According to DFT-r2SCAN, intermetallic Ti₃Pd₂Sn₃ (P6̄2m, No. 189) has a quadrupole coupling size (Pd) of 29.0 MHz, a highest NQR line (Pd) of 8.64 MHz, a field gradient Vzz (Sn) of -14.6 ×10²¹ V/m² and a field gradient's asymmetry (Sn) of 0.11.